[rev-vdW-DF2] elementary step CHC(O)O* + * → CC(O)O* + H* on Ir(100): r(C···H) of the scissile bond in the transition structure = 1.50 Å, TS imaginary mode frequency with a frozen slab (absolute value) = 869 cm⁻¹, net Bader charge on the adsorbate in the activated complex = -0.74 e, zero-point energy correction to the forward activation energy = -0.16 eV
[rev-vdW-DF2] elementary step CH₂CHCH* + * → CH₂CCH* + H* on Rh(100): r(C···H) of the scissile bond in the transition structure = 1.56 Å, TS imaginary mode frequency with a frozen slab (absolute value) = 753 cm⁻¹, net Bader charge on the adsorbate in the activated complex = -0.31 e, zero-point energy correction to the forward activation energy = -0.12 eV
[rev-vdW-DF2] the reaction CH2CCHC* → CH2CCC* + H* on Co/Si-terminated CoSi2(110): r(C···H) of the scissile bond in the transition structure = 1.66 Å, TS imaginary mode frequency with a frozen slab (absolute value) = 856 cm⁻¹, net Bader charge on the adsorbate in the activated complex = -2.04 e, zero-point energy correction to the forward activation energy = -0.16 eV
[rev-vdW-DF2] reaction Ru(dmbd)(CO)3* → Ru(CH3C(CH2)C(CH2)CH2)(CO)3* + H* on Al-terminated RuAl(100) precovered with 6.2 CH3 per nm², 1.61 nm² cell, dmbd: 2,3-dimethylbutadiene (remark: the barrier may be too high, as the path starts above the reactants' lowest state): r(C···H) of the scissile bond in the transition structure = 1.55 Å, TS imaginary mode frequency with a frozen slab (absolute value) = 1294 cm⁻¹, net Bader charge on the adsorbate in the activated complex = -2.17 e, zero-point energy correction to the forward activation energy = -0.17 eV
[rev-vdW-DF2] the reaction CH3OH* → CH2OH* + H* on Mo(110) precovered with 1.7 C6H6 per nm², 1.75 nm² cell: r(C···H) of the scissile bond in the transition structure = 1.45 Å, TS imaginary mode frequency with a frozen slab (absolute value) = 1090 cm⁻¹, net Bader charge on the adsorbate in the activated complex = -0.41 e, zero-point energy correction to the forward activation energy = -0.17 eV
[rev-vdW-DF2] reaction Cu(acac)2* → Cu(CH3C(O)CHC(CH2)O)(acac)* + H* on Al/Cu-terminated θ-CuAl2(101), acac: acetylacetonate (remark: it probably has a faster way to split): r(C···H) of the scissile bond in the transition structure = 1.75 Å, TS imaginary mode frequency with a frozen slab (absolute value) = 654 cm⁻¹, net Bader charge on the adsorbate in the activated complex = -2.78 e, zero-point energy correction to the forward activation energy = -0.16 eV
[rev-vdW-DF2] *CH₂CH(CH₂)O + *O → *CH₂CH(CH)O + *OH on Pt(111): r(C···H) of the scissile bond in the transition structure = 1.36 Å, H-O separation at the saddle point for the nascent bond = 1.23 Å, TS imaginary mode frequency with a frozen slab (absolute value) = 1384 cm⁻¹, net Bader charge on the adsorbate in the activated complex = -0.83 e, zero-point energy correction to the forward activation energy = -0.17 eV
[rev-vdW-DF2] the reaction RuCp2* → Ru(cyclo[CCHCHCHCH])(Cp)* + H* on Ru(10-15) precovered with 11.8 H per nm², 1.69 nm² cell: r(C···H) of the scissile bond in the transition structure = 1.64 Å, TS imaginary mode frequency with a frozen slab (absolute value) = 664 cm⁻¹, net Bader charge on the adsorbate in the activated complex = -0.46 e, zero-point energy correction to the forward activation energy = -0.12 eV